At the transition-state theory on ωB97M-V//r²SCAN+rVV10 level, the reaction O-H* + Hf(NMe2)4 → O-Hf(NMe2)3* + HNMe2 (Hf(NMe2)4 = tetrakis(dimethylamido)hafnium) at a full inhibitor layer of 1,3-diisopropylimidazol-2-ylidene (bound by IiPr + H* → C9H17N2*; 0.7 per nm²) on amorphous SiO2 with 4.1 OH per nm² (1.45 nm² cell, gas at 10 Pa) (remark: not checked against measurements; from a constrained structure, not a true saddle; one patch of a glass that a learned potential made; the slab has a lower form; with estimated vibrations) shows a base-10 logarithm of the per-site net rate in s⁻¹ at 150 °C, assuming no competing reactions of 4.1, a base-10 logarithm of the per-site net rate in s⁻¹ at 250 °C, assuming no competing reactions of 4.0 and a base-10 logarithm of the per-site net rate in s⁻¹ at 350 °C, assuming no competing reactions of 3.1. At the transition-state theory on optB88-vdW//r²SCAN+rVV10 level, the reaction [C7H5O2]* + Ru(tmm)(CO)3 → [C7H5O2]Ru(tmm)(CO)2* + CO (Ru(tmm)(CO)3 = tricarbonyl(trimethylenemethane)ruthenium) at a full inhibitor layer of benzoic acid (bound by PhCOOH + NH2* → C7H5O2* + NH3; 4.3 per nm²) on a-Si₃N₄ with 4.3 NH₂/nm² and 4.3 NH/nm² (1.16 nm² periodic slab, gas held at 10 Pa) (remark: not checked against measurements; from a constrained structure, not a true saddle; its edge-sharing tetrahedra may be unusually reactive; one patch of a glass that a learned potential made; the final products' energy is unknown; the slab has a lower form; with estimated vibrations) shows a base-10 logarithm of the per-site net rate in s⁻¹ at 150 °C, assuming no competing reactions of -58.6, a base-10 logarithm of the per-site net rate in s⁻¹ at 250 °C, assuming no competing reactions of -47.5 and a base-10 logarithm of the per-site net rate in s⁻¹ at 350 °C, assuming no competing reactions of -39.9. At the transition-state theory on HSE06-D3(BJ)//r²SCAN+rVV10 level, the reaction C4H10O3P* + H* → BuPO3H2 at a full inhibitor layer of butylphosphonic acid (bound by BuPO3H2 + OH* → PC4H10O3* + H2O; 3.3 per nm²) on amorphous HfO2 with 6.7 OH per nm² (1.19 nm² cell) (remark: r2SCAN+rVV10 missed its lab check on layers' densities and losses; an unconfirmed saddle; one patch of a glass that a learned potential made; other bonds change too; the loss may only thin the layer; with estimated vibrations) shows a base-10 logarithm of the per-site net rate in s⁻¹ at 150 °C, assuming no competing reactions of -25.7, a base-10 logarithm of the per-site net rate in s⁻¹ at 250 °C, assuming no competing reactions of -16.7, a base-10 logarithm of the per-site net rate in s⁻¹ at 350 °C, assuming no competing reactions of -10.7 and a base-10 logarithm of the per-site net rate in s⁻¹ at 450 °C, assuming no competing reactions of -6.3. At the transition-state theory on optB88-vdW//r²SCAN+rVV10 level, the reaction C2H3O2* + H2O → AcOH + OH* at a full inhibitor layer of acetic acid (bound by AcOH → C2H3O2* + ½ H2; 5.6 per nm²) on pristine TiN(100) (1.78 nm² periodic slab, gas held at 10 Pa) (remark: r2SCAN+rVV10 missed its lab check on layers' densities and losses; a higher saddle may lie on the way; the saddle may be that of another motion; the top comes before the co-reactant splits) shows a base-10 logarithm of the per-site net rate in s⁻¹ at 150 °C, assuming no competing reactions of -11.7, a base-10 logarithm of the per-site net rate in s⁻¹ at 250 °C, assuming no competing reactions of -8.3, a base-10 logarithm of the per-site net rate in s⁻¹ at 350 °C, assuming no competing reactions of -6.0 and a base-10 logarithm of the per-site net rate in s⁻¹ at 450 °C, assuming no competing reactions of -4.4. According to transition-state theory on rev-vdW-DF2//r²SCAN+rVV10, the reaction Ru(EtCp)2 → C14H17Ru* + H* (by C-H scission; Ru(EtCp)2 = bis(ethylcyclopentadienyl)ruthenium) at a full inhibitor layer of butanethiol (bound by BuSH → C4H9S* + ½ H2; 5.7 per nm²), less one molecule per cell, on bare Ru(0001) (1.57 nm² cell, gas at 10 Pa) (remark: not checked against measurements; an unconfirmed saddle; assumes that the H is carried off; with estimated vibrations) has a base-10 logarithm of the per-site net rate in s⁻¹ at 150 °C, assuming no competing reactions of -5.4, a base-10 logarithm of the per-site net rate in s⁻¹ at 250 °C, assuming no competing reactions of -4.7 and a base-10 logarithm of the per-site net rate in s⁻¹ at 350 °C, assuming no competing reactions of -4.1. According to transition-state theory on r²SCAN+rVV10, the reaction O-[C3H9Si]* + AlMe3 → O-AlMe2* + [C3H9Si]Me (AlMe3 = trimethylaluminium) at a full inhibitor layer of (dimethylamino)trimethylsilane (bound by SiMe3(NMe2) + H* → SiC3H9* + C2H7N; 2.7 per nm²), less one molecule per cell, on amorphous Al₂O₃ surface bearing 7.2 OH groups per nm² (1.11 nm² periodic slab, gas held at 10 Pa) (remark: not checked against measurements; from a constrained structure, not a true saddle; one patch of a glass that a learned potential made; the slab has a lower form; with estimated vibrations) has a base-10 logarithm of the per-site net rate in s⁻¹ at 150 °C, assuming no competing reactions of -11.6, a base-10 logarithm of the per-site net rate in s⁻¹ at 250 °C, assuming no competing reactions of -6.9 and a base-10 logarithm of the per-site net rate in s⁻¹ at 350 °C, assuming no competing reactions of -4.1. At the transition-state theory on rev-vdW-DF2//r²SCAN+rVV10 level, the reaction Ru(EtCp)2 → Ru(EtCp)* + EtCp* (Ru(EtCp)2 = bis(ethylcyclopentadienyl)ruthenium) at a full inhibitor layer of butylphosphonic acid (bound by BuPO3H2 → PC4H10O3* + ½ H2; 5.4 per nm²) on bare tungsten(110) (1.48 nm² periodic slab, gas held at 10 Pa) (remark: not checked against measurements; a surface atom is drawn up, over an unknown barrier; from a constrained structure, not a true saddle; its electronic state is in doubt; the final products' energy is unknown; with estimated vibrations) shows a base-10 logarithm of the per-site net rate in s⁻¹ at 150 °C, assuming no competing reactions of -107.8, a base-10 logarithm of the per-site net rate in s⁻¹ at 250 °C, assuming no competing reactions of -87.5 and a base-10 logarithm of the per-site net rate in s⁻¹ at 350 °C, assuming no competing reactions of -73.7.